Computed values

PBEsol ΔSCF on r2SCAN+rVV10 geometries predicts that a Si atom (in C3H9Si; bonded to 3 C, and to N of the surface) of the adsorbed product of the step N-H* + SiMe3(NMe2) → N-SiMe3* + HNMe2 on (101̄0) surface of AlN with one NH₂ group bound to each outermost aluminum atom and one hydrogen atom to each outermost nitrogen atom (1.08 nm⁻² coverage) (remark: its lab check passed, but had no case like this; the product may have lower forms) has a Si 2p3/2 binding energy (referenced to the vacuum level of the adsorbate-free surface, calibrated to one measured line) of 104.59 eV.
r2SCAN+rVV10 predicts that a 5-layer stack of MoS2 in AbA CaC BcB AbA BaB stacking (bottom-up stacking notation, uppercase anions) has a perpendicular separation of neighbouring atomic planes across the gap between layers 1 and 2 from the bottom of 3.101 Å, a perpendicular separation of neighbouring atomic planes across the gap between layers 2 and 3 from the bottom of 3.092 Å, a perpendicular separation of neighbouring atomic planes across the gap between layers 3 and 4 from the bottom of 3.093 Å and a perpendicular separation of neighbouring atomic planes across the gap between layers 4 and 5 from the bottom of 3.123 Å.
r2SCAN+rVV10 predicts that the etch step (*N)SiF3 + H2O(g) → *NH + SiF3(OH)(g) (H2O breaking the last Si-N back bond; once the site has reacted with 2 HF) on amorphous Si3N4 with 4.3 F and 4.3 NH per nm² (at the Si that starts bonded to F at 1.57, F at 1.57, F at 1.58 and N at 1.68 Å, whose 1.68 Å bond breaks, 1.16 nm² cell) (remark: one patch of a glass that a learned potential made; one site of one small amorphous model; the reference surface relaxed to a lower form; the surface is metastable, as it has a lower form) has a ΔE_ZPE, adsorbed reactant to TS of -0.09 eV, a ΔZPE (separated reactants → TS) of 0.00 eV and a ZPE correction to the reactant adsorption energy of 0.09 eV.
r2SCAN predicts that hexagonal wurtzite Al₀.₆₇Sc₀.₃₃N having Be on 12.5% of its cation sites and compensating vacancies on 4.17% of its N sites (zero stress, single Al₂₆Sc₁₆Be₆N₄₆ SQS, lowest-energy unconstrained switching path found, 48 f.u. reversed) (remark: not checked against measurements) has a ΔEsw (switching barrier) of 43.0 meV per formula unit.
r2SCAN+rVV10 predicts that trifluoroacetylacetone (enol) adsorbed on α-cristobalite SiO2(101) with 2.4 OSiMe3 and 2.4 OH per nm² (associative (non-dissociative) adsorption at 0.61 nm⁻²) (remark: distant slab atoms move, so it may depend on the cell's size; one of several forms of this termination; at best metastable, as a reacted form is lower in r2SCAN+rVV10) has an adsorption-induced deformation energy of the surface of 0.21 eV, an adsorbate strain energy (distortion/interaction analysis) of 0.02 eV, an adsorbate-surface interaction energy E_int at the adsorbed geometry of -0.97 eV and a nonlocal dispersion contribution to the adsorption energy of -0.41 eV.
r2SCAN+rVV10 gives a short-circuited MIM structure (insulator: wurtzite AlN(0001), electrodes: MoSi₂(110)) (8 cation planes thick, tetragonal MoSi2 strained to fit the film, abrupt single-domain model, at the interface that the polarization points away from) (remark: not checked against measurements; an electrode reconstructed) an areal density of contacts between nitrogen in the film and silicon in the electrode of 6.7 per nm², a length of the shortest contact between nitrogen in the film and silicon in the electrode of 1.80 Å, a mean interfacial bond length between film N and electrode Si of 1.82 Å, an areal density of contacts between nitrogen in the film and molybdenum in the electrode of 5.3 per nm², a length of the shortest contact between nitrogen in the film and molybdenum in the electrode of 2.37 Å and a mean interfacial bond length between film N and electrode Mo of 2.41 Å.
r2SCAN gives a Ru atom occupying a Si lattice site (Ru_Si) in 4H-SiC (4H structure, charge state 0, at the silicon site coordinated by 4 carbon atoms at 1.89 to 1.90 Å) (remark: such values missed their lab check) an initial-state C 1s ΔBE referenced to the defect-free host (1 atom, distance to defect center 2.0 Å, algebraic minimum over 2 nonequivalent sites at that distance) of 0.21 eV and a mean C 1s BE shift vs. defect-free bulk in the initial-state approximation (3 atoms 2.0 Å from the defect centre, higher-valued of 2 groups at this distance) of 0.33 eV.
r2SCAN on r2SCAN+rVV10 geometries predicts that a free-standing (101) film of 8 cation layers cut from polar orthorhombic (Pca21) ZrO2 (polar axis c, with 1 × (O replaced by 2 F) on each face per 37 Å² cell, faces named by its polarization as cut) (remark: not checked against measurements) has a parent bulk phase energy with the monoclinic (P21/c) bulk set to zero of 50.0 meV per cation.
r2SCAN+rVV10 gives the reaction Si-O + NH3 → Si-NH2 + H-O of one molecule with one Si-O bond in B/P co-doped amorphous silica (3 B and 2 P per 14 Si, Si₂₈B₆P₄O₇₅ supercell) (one site selected for a low-lying product, d(Si–O) = 1.65 Å, ∠Si–O–P = 137°, attacked Si with 4 O neighbors, leaving O with 1 P and 1 Si) (remark: not checked against measurements; the glass is a bond-switching model) a ΔE(free molecule + empty glass → pre-reaction complex) of -0.31 eV.
r2SCAN gives an O atom (neighbours Ga at 1.85 Å (which has 3 O), Ga at 1.90 Å (5 O), Zn at 1.98 Å (5 O); 3.13 Å from the defect) at an O vacancy (charge +1; the missing O was bonded to 1 In, 1 Ga and 2 Zn; nearest metals Ga at 1.8 Å, Zn at 2.1 Å, Zn at 2.5 Å, In at 2.6 Å and Ga at 3.5 Å) in a-InGaZnO₄ cooled at a rate of 3 × 10¹² K/s (remark: not checked against measurements; a learned potential made the glass; it may ionize in a larger cell; this form is never the stable one in HSE06) an isotropic hyperfine interaction constant of the ¹⁷O nucleus of -53.5 MHz, a smallest-magnitude principal value of the ¹⁷O hyperfine tensor of -43.4 MHz, an intermediate-magnitude ¹⁷O A-tensor principal component of -43.6 MHz and a ¹⁷O hyperfine principal value (largest in magnitude) of -73.5 MHz.
HSE06-D3(BJ)//r2SCAN+rVV10 predicts that the reaction [CHO2]* + MoO2Cl2 → Cl* + [CHO2]MoO2Cl* at a full inhibitor layer of HCOOH (bound by HCOOH + OH* → CHO2* + H2O; 4.5 per nm²), less one molecule per cell, on amorphous Al₂O₃ with 7.2 OH/nm² (lateral cell area: 1.11 nm²) (remark: not checked against measurements; one patch of a glass that a learned potential made; other bonds change too; the slab has a lower form) has a ΔETS (vs. separated reactants) of -0.03 eV, a reaction barrier from the adsorbed state of 0.93 eV and a reaction energy before product desorption, relative to the separated reactants of -0.50 eV.
HSE06 on r2SCAN geometries gives an extra Zn atom in amorphous SiOₓ with x = 1.5 (total charge +2, EF halfway between the band edges, sample mean over cells with the metal at each cell's lowest-energy site) (remark: not checked against measurements; the glass is a bond-switching model) a formation energy with μ_Zn set to the energy of an isolated Zn atom of 2.47 eV.
B2GP-PLYP-D3(BJ)//ωB97X-D3(BJ) predicts that gaseous WFCl2⁺ (triplet, cation of: dichlorofluorotungsten) (remark: the singlet is spin-contaminated, so the true gap may differ much; a ground state's spin is unsure) has a singlet–triplet splitting ΔEST (singlet minus triplet, no ZPE) of 0.08 eV.
CCSD(T)//ωB97X-D3(BJ) gives the gas-phase protolysis SiH(CH3)3 + CH3OH → SiH(CH3)2(OCH3) + CH4 a ΔrH(298 K) of -106.7 kJ/mol.
PBEsol ΔSCF on r2SCAN+rVV10 geometries gives a C atom (bonded to 3 H and N; 1.9 Å above the adsorbate-free surface's top heavy atom; one of 7 alike) of intact adsorbed Sn(NMe2)4 on Ru(0001)-p(2×2)-O (θ = 1/4, hcp sites) (0.99 nm⁻² coverage) (remark: not checked against measurements; at best metastable, as a reacted form is lower; a bond of the surface opens) a C 1s core-electron binding energy shift (ΔCEBE) relative to C attached to 3 H and one N in gaseous TDMASn, corrected by adding the work function of the surface without adsorbates of -1.22 eV.
r2SCAN-D4//ωB97X-D3(BJ) gives the gas-phase dissociation Zr(NMe2)3 → Zr(NMe2)2 + NMe2 (remark: not checked against measurements; a ground state's spin is unsure) an energy required to break the bond at T = 0 K of 3.71 eV.